Simulation summary

| Compound | Space group | Case | Functional | Remark | Result |
|---|---|---|---|---|---|
| TiAlN2 | I41/amd | C migration by the interstitial mechanism, at rest C takes a site of N and pushes that atom out | RPBE on rescaled r²SCAN geometries | not checked against measurements; by separate channels that join only at a higher energy | migration energy Em within the (001) plane excluding ZPE 1.86 eV; energy barrier to diffusion parallel to the (001) plane with zero-point vibrational energy from r2SCAN 1.81 eV |
| Co | P6_3/mmc | P_i migration, ferromagnetic | PBEsol on rescaled RPBE geometries | not checked against measurements | migration energy Em within the (001) plane excluding ZPE 0.35 eV; diffusion barrier within the (001) plane, with RPBE zero-point correction 0.33 eV |
| MoP | P-6m2 | O_i migration | PBEsol on rescaled r²SCAN geometries | not checked against measurements | migration energy Em within the (001) plane excluding ZPE 2.25 eV; energy barrier to diffusion parallel to the (001) plane with zero-point vibrational energy from r2SCAN 2.23 eV |
| Ti2AlC | P6_3/mmc | N_i migration | r²SCAN+rVV10 on rescaled r²SCAN geometries | not checked against measurements; reaching this path from the most stable site may cost more | migration energy Em within the (001) plane excluding ZPE 1.44 eV; energy barrier to diffusion parallel to the (001) plane with zero-point vibrational energy from r2SCAN 1.41 eV |